First-principles data

compound & space group & theory & result \\
\hline
InCd$_4$Sr$_5$ & #123 & r2SCAN meta-GGA & Bader volume averaged over Sr sites 22.5 Å3; Bader volume averaged over Cd sites 43.1 Å3; Bader volume averaged over In sites 45.5 Å3 \\
InNi$_4$Sr$_2$Sb$_3$ & #115 & r2SCAN meta-GGA & Bader volume averaged over Sr sites 18.4 Å3; Bader volume averaged over Ni sites 16.6 Å3; Bader volume averaged over In sites 21.6 Å3; Bader volume averaged over Sb sites 26.7 Å3 \\
Ti2Pd9Zn & P4/mmm & r2SCAN meta-GGA & Bader volume averaged over Ti sites 9.5 Å3; Bader volume averaged over Pd sites 16.2 Å3; Bader volume averaged over Zn sites 11.6 Å3 \\
Rh$_2$RuY$_4$ & #139 & r2SCAN meta-GGA & Bader volume averaged over Y sites 16.8 Å3; Bader volume averaged over Ru sites 30.4 Å3; Bader volume averaged over Rh sites 30.0 Å3 \\
Nb$_2$Sr$_4$O$_9$ & #1 & r2SCAN meta-GGA & Bader volume averaged over Sr sites 16.7 Å3; Bader volume averaged over Nb sites 9.1 Å3; Bader volume averaged over O sites 14.5 Å3 \\
ordered Rb$_{0.5}$Li$_{0.5}$NpTe$_2$ & #63 & r2SCAN+rVV10 & Bader volume averaged over Rb sites 28.9 Å3; Bader volume averaged over Li sites 3.7 Å3; Bader volume averaged over Np sites 24.3 Å3; Bader volume averaged over Te sites 48.9 Å3 \\
AuPtY$_2$ & #225 & r2SCAN meta-GGA & Bader volume averaged over Y sites 14.9 Å3; Bader volume averaged over Pt sites 30.0 Å3; Bader volume averaged over Au sites 28.2 Å3 \\
ordered V$_2$Sn$_{0.5}$Ge$_{0.5}$N & #187 & r2SCAN meta-GGA & Bader volume averaged over V sites 9.7 Å3; Bader volume averaged over Sn sites 23.0 Å3; Bader volume averaged over Ge sites 19.9 Å3; Bader volume averaged over N sites 10.5 Å3 \\
Ba$_2$CoSe$_2$O$_6$Cl$_2$ & #58 & r2SCAN+U & Bader volume averaged over Ba sites 24.2 Å3; Bader volume averaged over Co sites 9.8 Å3; Bader volume averaged over Se sites 15.8 Å3; Bader volume averaged over Cl sites 28.4 Å3; Bader volume averaged over O sites 14.3 Å3 \\
Zn$_5$Mg$_{12}$Ca & #71 & r2SCAN meta-GGA & Bader volume averaged over Ca sites 16.4 Å3; Bader volume averaged over Mg sites 14.0 Å3; Bader volume averaged over Zn sites 38.8 Å3 \\
Pu$_2$NpN$_3$ & #71 & r2SCAN meta-GGA & Bader volume averaged over Np sites 17.5 Å3; Bader volume averaged over Pu sites 18.0 Å3; Bader volume averaged over N sites 12.6 Å3 \\
Sc6IrGe2 & P-62m & r2SCAN meta-GGA & Bader volume averaged over Sc sites 12.8 Å3; Bader volume averaged over Ir sites 39.8 Å3; Bader volume averaged over Ge sites 34.1 Å3 \\
Pd3PtAl3Ge & R3 & r2SCAN meta-GGA & Bader volume averaged over Pd sites 19.6 Å3; Bader volume averaged over Pt sites 25.0 Å3; Bader volume averaged over Al sites 6.2 Å3; Bader volume averaged over Ge sites 14.2 Å3 \\
IrEuRbH$_6$ & #216 & r2SCAN meta-GGA & Bader volume averaged over Rb sites 23.2 Å3; Bader volume averaged over Eu sites 22.5 Å3; Bader volume averaged over Ir sites 19.1 Å3; Bader volume averaged over H sites 9.5 Å3 \\
K2AuTaS4 & Fddd & r2SCAN+rVV10 & Bader volume averaged over K sites 21.9 Å3; Bader volume averaged over Au sites 25.4 Å3; Bader volume averaged over Ta sites 13.8 Å3; Bader volume averaged over S sites 32.5 Å3 \\
Fr$_8$Br$_4$Cl$_3$ & #12 & r2SCAN+rVV10 & Bader volume averaged over Fr sites 50.1 Å3; Bader volume averaged over Br sites 47.8 Å3; Bader volume averaged over Cl sites 41.9 Å3 \\
Sc$_2$Ac$_2$Ge$_2$C & #139 & r2SCAN meta-GGA & Bader volume averaged over Ac sites 29.1 Å3; Bader volume averaged over Sc sites 11.2 Å3; Bader volume averaged over Ge sites 37.2 Å3; Bader volume averaged over C sites 17.5 Å3 \\
Cu$_2$La$_2$AsO$_2$S & #99 & r2SCAN meta-GGA & Bader volume averaged over La sites 19.3 Å3; Bader volume averaged over Cu sites 13.6 Å3; Bader volume averaged over As sites 25.6 Å3; Bader volume averaged over O sites 12.9 Å3; Bader volume averaged over S sites 23.7 Å3 \\
Sn$_3$InTl$_3$S$_8$ & #166 & r2SCAN+rVV10 & Bader volume averaged over Tl sites 29.6 Å3; Bader volume averaged over In sites 15.0 Å3; Bader volume averaged over Sn sites 16.5 Å3; Bader volume averaged over S sites 27.2 Å3 \\
Y$_6$SbAs$_2$S$_3$ & #12 & r2SCAN meta-GGA & Bader volume averaged over Y sites 15.8 Å3; Bader volume averaged over Sb sites 37.9 Å3; Bader volume averaged over As sites 33.0 Å3; Bader volume averaged over S sites 29.0 Å3 \\
IrNbTa$_6$ & #65 & r2SCAN meta-GGA & Bader volume averaged over Ta sites 16.6 Å3; Bader volume averaged over Nb sites 16.0 Å3; Bader volume averaged over Ir sites 23.0 Å3 \\
Ga$_2$InIr$_2$ & #139 & r2SCAN meta-GGA & Bader volume averaged over Ir sites 21.3 Å3; Bader volume averaged over In sites 16.6 Å3; Bader volume averaged over Ga sites 11.9 Å3 \\
MoAl4 & Cm & r2SCAN meta-GGA & Bader volume averaged over Mo sites 30.6 Å3; Bader volume averaged over Al sites 12.1 Å3 \\
TaK$_2$CsTe$_4$ & #121 & r2SCAN+rVV10 & Bader volume averaged over Cs sites 39.2 Å3; Bader volume averaged over K sites 24.2 Å3; Bader volume averaged over Ta sites 18.9 Å3; Bader volume averaged over Te sites 55.0 Å3 \\